| formula | system | method | remark | result |
|---|---|---|---|---|
| Ge(110) slab with H atoms on the remaining surface sites | band of the antisymmetric B-H stretch of BH2 bonded to Ge (one mode per cell) at the reacting site after the step BH3(g) → BH2* + H* (at two bonded surface atoms (bare Ge and bare Ge)), computational cell 1.4 nm² in area | rev-vdW-DF2 | the product may have lower forms | mean length of the bonds involved in the stretch 1.198 angstrom |
| alpha-cristobalite SiO2 (101) surface carrying 4.9 × 10¹⁴ single silanols/cm² | band of the C-C stretch of CH2 bonded to two C (mixed with the bend of CH bonded to two C and Ir; rock of CH2 bonded to two C; the 3rd highest in wavenumber of 4 such; one mode per cell) at the reacting site after the step O-H* + Ir(EtCp)(cod) → O-Ir(cod)* + EtCpH (cod = 1,5-cyclooctadiene), computational cell 1.6 nm² in area | r²SCAN+rVV10 | the product may have lower forms | mean length of the bonds involved in the stretch 1.526 angstrom; Cartesian force constant of the bonded pair projected onto the bond axis 17.4 eV/Å²; relative contribution of the named vibration to the band 37 % |
| GaN(10-10) with NH2 and H coadsorbed one per site on all first-layer Ga and N atoms respectively | band of the antisymmetric N-H stretch of weakly hydrogen-bonded NH2 bonded to Ga (2 modes per cell) at the reacting site before the step N-H* + SiMe3(NMe2) → N-SiMe3* + HNMe2, computational cell 1.0 nm² in area | rev-vdW-DF2 | - | mean length of the bonds involved in the stretch 1.026 angstrom |
| clean Ru(0001) | band of the symmetric Ru-B stretch of B bonded to three Ru (one mode per cell) at the reacting site after the step BH3 → BH2* + H*, computational cell 1.0 nm² in area | rev-vdW-DF2 | the product may have lower forms | mean length of the bonds involved in the stretch 2.093 angstrom |
| AlN(10-10) with OH and H coadsorbed one per site on all first-layer Al and N atoms respectively | band of the antisymmetric Mo-O stretch of O bonded to Mo (mixed with the bend of NH bonded to three Al; one mode per cell) at the reacting site after the step O-H* + MoO2Cl2 → O-MoO2Cl* + HCl, computational cell 0.9 nm² in area | GGA-PBEsol | the product may have lower forms | mean length of the bonds involved in the stretch 1.704 angstrom |
| β-Si3N4(0001) with 6.0 NH2 and 6.0 NH per nm² | band of the symmetric N-H stretch of weakly hydrogen-bonded NH2 bonded to Si (one mode per cell) at the reacting site after the step N-H* + Hf(NMe2)4 → N-Hf(NMe2)3* + HNMe2, 1.5 nm² cell | GGA-PBEsol | the product may have lower forms | mean length of the bonds involved in the stretch 1.022 angstrom |
| (0001)-oriented hexagonal La2O3 with a hydroxylated surface (OH coverage: 10.0 nm⁻²) | band of the O-H stretch of weakly hydrogen-bonded OH bonded to Hf and two La (one mode per cell) at the reacting site before the step O-HfCl3* + H2O → O-HfCl2(OH)* + HCl (earlier: HfCl4 binds at O-H and loses Cl as HCl), computational cell 1.2 nm² in area | r²SCAN+rVV10 | one of several forms of this termination | mean length of the bonds involved in the stretch 0.969 angstrom; Cartesian force constant of the bonded pair projected onto the bond axis 46.4 eV/Å²; hydrogen-bonded H···Cl separation 2.63 angstrom |
| H-terminated Si(100)-(2×1) (one H per dimer atom) | band of the C-C stretch of CH3 bonded to C (mixed with the C-C stretch of CH2 bonded to C and Si; one mode per cell) at the reacting site after the step Si-H* + Si(nPr)Cl3 → Si-Si(nPr)Cl2* + HCl, computational cell 1.2 nm² in area | r²SCAN+rVV10 | the product may have lower forms | mean length of the bonds involved in the stretch 1.524 angstrom; Cartesian force constant of the bonded pair projected onto the bond axis 18.2 eV/Å²; relative contribution of the named vibration to the band 65 % |
| clean Rh(111) | band of the C-H stretch of CH2 bonded to C and two Rh (the lower in wavenumber of 2 such; one mode per cell) at the reacting site before the step Et* + H* → C2H6 (earlier: C2H6 dissociates at a bond to H), computational cell 1.0 nm² in area | r²SCAN+rVV10 | - | mean length of the bonds involved in the stretch 1.164 angstrom; Cartesian force constant of the bonded pair projected onto the bond axis 15.4 eV/Å² |
| hydroxylated monoclinic HfO2(-111), with 2.3 terminal OH and 2.3 bridging OH per nm² | band of the O-H stretch of OH bonded to Hf (one mode per cell) at the reacting site after the step O-H* + O-Hf(OH)3* → (O)2Hf(OH)2* + H2O (earlier: HfCl4 binds at O-H and loses Cl as HCl, then H2O replaces the grafted group's Cl with OH, releasing HCl (three times)), 1.3 nm² cell | GGA-PBEsol | the product may have lower forms | mean length of the bonds involved in the stretch 0.965 angstrom |
| amorphous InGaZnO4 with 6.9 OH per nm² | band of the O-H stretch of hydrogen-bonded OH bonded to two Zn (one mode per cell) at the reacting site after the step O-HfCl3* + H2O → O-HfCl2(OH)* + HCl (earlier: HfCl4 binds at O-H and loses Cl as HCl), 1.2 nm² cell | GGA-PBEsol | one small patch, and a learned potential made the glass; other bonds also changed, which the equation doesn't show; the product may have lower forms | mean length of the bonds involved in the stretch 0.996 angstrom |
| clean Mo(110) | band of the C-C stretch of CH bonded to two C and Ru (the lower in wavenumber of 2 such; one mode per cell) at the reacting site after the step RuCp2 → Ru(C5H5)* + C5H5*, computational cell 1.1 nm² in area | rev-vdW-DF2 | the product may have lower forms | mean length of the bonds involved in the stretch 1.429 angstrom |